DFT (LDA) gives a (110) superlattice of rutile TiO2 and GeO2 (1 and 3 cation planes in turn, stress-free, space group Pmm2, the ideal rutile cell's axes a ≤ b, single domain at 0 K and fixed strain) (remark: the same calculation in r2SCAN+rVV10 missed its lab check; functionals disagree on whether it's polar; the cell is polar, so this may be a frozen ferroelectric's response; undoped rutile TiO2 comes out much too soft) a relative permittivity perpendicular to the layers, evaluated between ±1 MV/cm of 18.8, an induced dipole moment per unit volume perpendicular to the layers at 1 MV/cm of 1.57 μC/cm2 and an out-of-plane ESD at 1 MV/cm of 0.79 J/cm³.